Formula; Case; Method; Remark; Result
non-crystalline In–Ga–Zn oxide with [In]:[Ga]:[Zn] = 1:3:2; "O atom (bonded to 1 In, 1 Ga and 1 Zn; 3.60 Å from the defect) at an O vacancy holding two H (charge 0; as two H on metals; the missing O was bonded to 1 Ga and 3 Zn; nearest metals Zn at 1.7 Å, Zn at 2.0 Å, Ga at 2.3 Å, Zn at 2.9 Å and Ga at 3.2 Å)"; HSE06 on r2SCAN geometries; "such values missed their lab check; a learned potential made the glass"; nuclear quadrupole coupling constant C_Q of ¹⁷O 5.70 MHz
a-Ga2O3; "O atom (bonded to 3 Ga; 3.38 Å from the defect) at an O vacancy holding one H (charge -1; as H on metal; the missing O was bonded to 3 Ga; nearest metals Ga at 1.7 Å, Ga at 1.7 Å, Ga at 2.0 Å, Ga at 3.3 Å and Ga at 3.3 Å)"; r²SCAN; "such values missed their lab check; a learned potential made the glass; metals trap two of the electrons"; "nuclear quadrupole coupling constant C_Q of ¹⁷O 6.25 MHz; quadrupolar asymmetry 0.15"
a-In-Zn-O (cation ratio In:Zn = 5:1); "O atom (bonded to 4 In; 3.00 Å from the defect) at an O vacancy (charge +2; the missing O was bonded to 4 In; nearest metals In at 2.3 Å, In at 2.7 Å, In at 2.7 Å, In at 2.8 Å and In at 3.4 Å)"; HSE06 on r2SCAN geometries; "such values missed their lab check; a learned potential made the glass"; nuclear quadrupole coupling constant C_Q of ¹⁷O 1.91 MHz
non-crystalline In–Ga–Zn oxide with [In]:[Ga]:[Zn] = 1:2:1; "O atom (bonded to 1 In, 1 Ga and 1 Zn; 2.63 Å from the defect) at an O vacancy holding one H (charge -1; as H on metal; the missing O was bonded to 1 In, 1 Ga and 1 Zn; nearest metals In at 1.6 Å, Zn at 1.9 Å, Ga at 2.1 Å, Ga at 3.1 Å and Ga at 3.3 Å)"; HSE06 on r2SCAN geometries; "such values missed their lab check; a learned potential made the glass; it may ionize in a larger cell; metals trap two of the electrons, and in HSE06 such forms are almost never as stable as charge +1; includes a lasting rearrangement of the glass"; nuclear quadrupole coupling constant C_Q of ¹⁷O 5.26 MHz
amorphous Ga-Zn oxide (Ga:Zn = 1:5); "O atom (bonded to 4 Zn; 2.97 Å from the defect) at an O vacancy (charge +2; the missing O was bonded to 1 Ga and 2 Zn; nearest metals Ga at 1.8 Å, Zn at 2.1 Å, Zn at 2.5 Å, Zn at 3.2 Å and Zn at 3.6 Å)"; r²SCAN; "such values missed their lab check; a learned potential made the glass"; "nuclear quadrupole coupling constant C_Q of ¹⁷O 3.67 MHz; quadrupolar asymmetry 0.62"
a-In-Zn-O (cation ratio In:Zn = 1:2); O atom (bonded to 1 In and 3 Zn at 1.99 to 2.19 Å), pristine, quenched model 7; r²SCAN; "such values missed their lab check; a learned potential made the glass"; "nuclear quadrupole coupling constant C_Q of ¹⁷O 1.50 MHz; quadrupolar asymmetry 0.67"
non-crystalline In–Ga–Zn oxide with [In]:[Ga]:[Zn] = 2:3:1; O atom (bonded to 2 In and 2 Ga at 1.97 to 2.22 Å), pristine, quenched model 5; r²SCAN; "such values missed their lab check; a learned potential made the glass"; "nuclear quadrupole coupling constant C_Q of ¹⁷O 2.60 MHz; quadrupolar asymmetry 0.54"
a-In-Zn-O (cation ratio In:Zn = 2:1); "O atom (bonded to 3 In and 1 Zn; 2.91 Å from the defect) at interstitial H (charge +1; as a hydroxyl; nearest metals In at 2.6 Å, In at 2.6 Å, In at 2.9 Å, In at 3.4 Å and In at 3.5 Å)"; HSE06 on r2SCAN geometries; "such values missed their lab check; a learned potential made the glass"; nuclear quadrupole coupling constant C_Q of ¹⁷O 3.33 MHz
amorphous Ga-Zn oxide (Ga:Zn = 2:1); "O atom (bonded to 2 Ga and 2 Zn; 2.73 Å from the defect) at an O vacancy (charge +2; the missing O was bonded to 3 Ga; nearest metals Ga at 2.7 Å, Ga at 2.7 Å, Ga at 3.3 Å, Zn at 3.3 Å and Ga at 3.3 Å)"; HSE06 on r2SCAN geometries; "such values missed their lab check; a learned potential made the glass"; nuclear quadrupole coupling constant C_Q of ¹⁷O -4.85 MHz
non-crystalline In–Ga–Zn oxide with [In]:[Ga]:[Zn] = 4:1:1; "O atom (bonded to 3 In; 3.13 Å from the defect) at an O vacancy (charge +2; the missing O was bonded to 2 In and 1 Ga; nearest metals In at 2.3 Å, Ga at 2.6 Å, In at 2.8 Å, Zn at 3.0 Å and In at 3.8 Å)"; LAK on r2SCAN geometries; "such values missed their lab check; a learned potential made the glass"; nuclear quadrupole coupling constant C_Q of ¹⁷O 3.87 MHz
amorphous In-Zn oxide (In:Zn = 1:5); "O atom (bonded to 4 Zn; 2.70 Å from the defect) at an O vacancy holding one H (charge -1; as H on metal; the missing O was bonded to 2 In and 1 Zn; nearest metals In at 1.7 Å, Zn at 1.8 Å, In at 2.6 Å, Zn at 2.8 Å and In at 3.0 Å)"; r²SCAN; "such values missed their lab check; a learned potential made the glass; it may ionize in a larger cell; metals trap two of the electrons, and in HSE06 such forms are almost never as stable as charge +1; the sign means little, as η is near 1"; "nuclear quadrupole coupling constant C_Q of ¹⁷O -1.91 MHz; quadrupolar asymmetry 0.93"
a-In-Ga-O (cation ratio In:Ga = 1:5); O atom (bonded to 3 Ga at 1.88 to 2.06 Å), pristine, quenched model 5; HSE06 on r2SCAN geometries; "such values missed their lab check; a learned potential made the glass"; nuclear quadrupole coupling constant C_Q of ¹⁷O 3.07 MHz